compound; symmetry; case; functional; remark; E_form [eV]
rhombohedral InAlO₃; R32; neutral missing aluminum atom, vs. pure elements, 40 atoms/cell; SevenNet-l3i5 (machine-learned potential); -; 10.95
hexagonal In₂GaAlO₆; P-6m2; neutral missing oxygen atom (next to 1 Al), vs. pure elements, 30 atoms/cell; DFT-PBEsol; -; 4.71
rhombohedral Sc₂GaAlO₆; R3; neutral antisite gallium on the scandium sublattice (site 1 of 2), vs. pure elements, 40 atoms/cell; SevenNet-0 (machine-learned potential); -; 4.09
ThIr2Si2; P4/nmm; neutral Ir vacancy (4-fold site), 30-atom cell, from the pure elements; DFT-r2SCAN; -; 2.69
zirconium carbosulfide MAX phase; P6₃/mmc; neutral missing zirconium atom, vs. pure elements, 32 atoms/cell; DFT-PBE; -; 4.60
trigonal SiSn; P3m1; neutral antisite silicon on the tin sublattice, 36-atom supercell, Si-rich conditions; MACE-MPA-0 (machine-learned potential); -; 0.21
rhombohedral CaSrF₄; R-3m; neutral fluorine interstitial, vs. pure elements, 24 atoms/cell; SCAN; doubtful: it includes the strain energy of another functional's geometry; 0.47
In4GaP4As; Cm; neutral As-on-P antisite (site 1 of 4), 30-atom cell, from the pure elements; PET-MAD-S 1.6 (machine-learned potential); -; 0.04